DFT results

formula & space group & case & functional & remark & isotropic ¹⁷⁷Hf hyperfine coupling a [MHz] & axial ¹⁷⁷Hf hyperfine coupling b (A∥ = a + 2b) [MHz] \\
\hline
HfO2 & Pca21 & interstitial H, charge 0, spin 1/2, about C1 symmetry, nucleus: Hf with 7 O at 2.08 to 2.25 Å and 1 H at 2.54 Å, 2.54 Å from the atom with the most spin & HSE06 hybrid DFT & hardly checked against measurements for such a metal; this charge is never the stable one; the electron may be partly the host's own; the orbital term is left out, and may be large; the isotropic part lacks core polarization & 11.6 & 9.59 \\
HfZrO4 & Pc & C on O's site, polar orthorhombic phase, Hf and Zr in alternate (001) planes, charge +3, spin 1/2, on the O site with 2 Hf and 2 Zr at a mean 2.19 Å, about C1 symmetry, nucleus: Hf with 6 O at 2.03 to 2.29 Å and 1 C at 2.26 Å, 2.26 Å from the atom with the most spin & PBEsol on HSE06 geometries & the isotropic part lacks core polarization & 34.4 & 10.2 \\